formula	space group	system	functional	remark	result
α-cristobalite SiO2(101) with 4.9 single silanols per nm²	-	band of the Si-O stretch of OH bonded to Si (mixed with the bend of OH bonded to Si; motion of the slab's own bonds; the lower in wavenumber of 2 such; 2 modes per cell) at the reacting site after the step O-Hf(C5H5)(OH)2* + H2O → O-Hf(OH)3* + CpH (earlier: HfCp(NMe2)3 binds at O-H and loses NMe2 as HNMe2, then H2O replaces the grafted group's NMe2 with OH, releasing HNMe2 (twice)), 1.6 nm² cell	r2SCAN+rVV10	not checked against measurements; the product may have lower forms	IR intensity per cell from the dynamic dipole normal to the surface 190 km/mol
OH-terminated m-HfO₂(1̄11) (terminal OH: 2.3 nm⁻², bridging OH: 2.3 nm⁻²)	-	adsorbed atomic S, surface concentration Γ = 0.76 nm⁻²	r2SCAN on r2SCAN+rVV10 geometries	a bond of the surface opens	adsorbate-induced vacuum level shift relative to the adsorbate-free surface 0.21 eV
reaction Rh(hfac)(CO)2* → Rh(hfac)(CO)* + CO* on Rh(111) precovered with 5.7 CO per nm²	-	1.57 nm² cell, hfac: hexafluoroacetylacetonate	harmonic transition-state theory on optB88-vdW//rev-vdW-DF2	the same calculation in rev-vdW-DF2 missed its lab check on clean surfaces' barriers; may be too fast, as any rise to the separated fragments isn't counted	log10 of the forward rate constant in s⁻¹ at 200 °C 10.7; log10 of the forward rate constant in s⁻¹ at 300 °C 11.2; log10 of the forward rate constant in s⁻¹ at 400 °C 11.5; log10(reaction probability per collision from the gas) at 300 °C, site blocking by the layer ignored 0.0
β-Si₃N₄ (0001) with surface densities of 6.0 nm⁻² for NH₂ and 6.0 nm⁻² for NH	-	Si atom (in a molecule with no bond to the surface; bonded to 2 H and 2 N) of intact adsorbed SiH2(NHtBu)2, surface concentration Γ = 0.67 nm⁻²	r2SCAN ΔSCF on r2SCAN+rVV10 geometries	its lab check passed, but had no case like this	EB(Si 2p3/2) (adsorbate-free surface E_vac = 0, calibrated to one experimental line) 105.16 eV; EB(Si 2p3/2) − EB(substrate Si 2p3/2) 0.49 eV; initial-state contribution to the Si 2p3/2 core-level shift relative to the substrate peak -0.11 eV; final-state contribution to the Si 2p3/2 core-level shift relative to the substrate peak 0.60 eV
4H-SiC	P63mc	Al on Si's site next to Cl on C's site, 4H polytype, charge +1, spin 1/2, on the hexagonal site of C and the hexagonal site of Si, about Cs symmetry	DD-PBE0 on HSE06 geometries	-	sum of Al atomic spin populations 0.00 electrons; sum of C atomic spin populations 0.27 electrons; sum of Cl atomic spin populations 0.02 electrons; sum of Si atomic spin populations 0.71 electrons
Mo(110), with half a layer of O in threefold hollows (2×1)	-	surface Mo atom (bonded to 2 O and 10 Mo, and to N of the adsorbate; 1.0 Å below the adsorbate-free surface's top heavy atom) beside intact adsorbed Ti(NMe2)4, coverage 0.89 per nm²	r2SCAN+rVV10	at best metastable, as a reacted form is lower	length of the shortest molybdenum–oxygen bond 2.07 Å; longest Mo–O bond length 2.12 Å; shortest Mo–Mo bond length 2.54 Å; maximum Mo–Mo bond length 3.29 Å; surface–adsorbate Mo–N bond length 2.39 Å
Ta₅N₆	P6₃/mcm	interstitial oxygen atom (Oᵢ), a further low-energy site, O surrounded by 4 Ta and 6 N, offset 1.79 Å from the closest undisplaced Ta position	r2SCAN meta-GGA	not checked against measurements; the real crystal is probably full of vacancies, unlike this ideal one	relative energy E_rel with respect to the site most favoured by r2SCAN (O with 3 Ta and 4 N neighbours, no zero-point correction) 0.03 eV
fluorinated α-Al₂O₃(0001) with 15.3×10¹⁴ F/cm²	-	ligand transfer F* + Al(CH3)3 → CH3* + AlF(CH3)2, which hands CH3 to a top Al atom (originally bonded to 3 O and 3 F; already with 1 CH3 in place of as many F), surface unit cell of 1.37 nm²	r2SCAN+rVV10	other bonds change too	zero-point energy correction to the activation barrier, relative to the adsorbed state -0.02 eV; ZPVE correction to the saddle-point energy relative to isolated reactants 0.00 eV